DFT results

- intermediate in the aqueous oxidation of the Si-As bond of SiF3-AsH2 (a cluster model of arsenic-doped silicon) by H2O2, 3 further explicit waters, etchant at 1 mol/L, multistep oxidation; at this point: adduct: ωB97M-V/SMD//B3LYP-D4 bond order (Wiberg) of the Si–As linkage to the departing fragment 0.88, IAO charge on the central Si atom 1.71 e, IAO partial charge of the leaving arsenic atom -0.14 e, Wiberg bond order (WBO) of the new silicon–oxygen bond 0.51